Simulation summary

We ran TASK on r²SCAN geometries on InAlP2 (P-4m2) with C on 6.25% of the Al sites (6.8×10²⁰ cm⁻³) (ordered alloy, periodic array of neutral dopants, at the undoped r2SCAN lattice, site symmetry m, no spin-orbit coupling) (remark: not checked against measurements; another form is close in energy, and other methods may prefer it) and found that its calculated average energy of the spin-majority C p gap state, referenced to the valence-band maximum is 0.46 eV, its calculated bottom of the majority-spin C p level in the gap above the valence band edge is 0.39 eV, its calculated top of the majority-spin C p level in the gap above the valence band edge is 0.55 eV, its electron filling of the majority-spin carbon p level in the bandgap is 100 % and its C site projection of the spin-majority C p-derived gap state is 32 %.